Calculated properties

With r2SCAN, we obtain for BaMgIn₃ (space group I4mm) a plasma frequency of 4.11 eV, a rms Fermi velocity of 7.05 ×10⁵ m/s, a resistivity times mean free path of 22.7 ×10⁻¹⁶ Ω m², a lowest plasma frequency of 2.68 eV, a highest plasma frequency of 4.66 eV and a resistivity times mean free path along best axis of 18.6 ×10⁻¹⁶ Ω m².

With r2SCAN, we obtain for Ti₄NbN₅ (space group C2/m) a plasma frequency of 6.60 eV, a rms Fermi velocity of 6.29 ×10⁵ m/s, a resistivity times mean free path of 7.54 ×10⁻¹⁶ Ω m², a lowest plasma frequency of 5.98 eV, a highest plasma frequency of 6.88 eV and a resistivity times mean free path along best axis of 6.96 ×10⁻¹⁶ Ω m².

With r2SCAN, we obtain for TiIrPtGa (space group I-4m2) a plasma frequency of 2.26 eV, a rms Fermi velocity of 5.25 ×10⁵ m/s, a resistivity times mean free path of 52.6 ×10⁻¹⁶ Ω m², a lowest plasma frequency of 1.58 eV, a highest plasma frequency of 3.23 eV and a resistivity times mean free path along best axis of 27.3 ×10⁻¹⁶ Ω m².

With r2SCAN, we obtain for Y₁₀In₃Bi₃ (space group P6̄2m) a plasma frequency of 1.40 eV, a rms Fermi velocity of 2.36 ×10⁵ m/s, a resistivity times mean free path of 63.0 ×10⁻¹⁶ Ω m², a lowest plasma frequency of 1.12 eV, a highest plasma frequency of 1.53 eV and a resistivity times mean free path along best axis of 55.8 ×10⁻¹⁶ Ω m².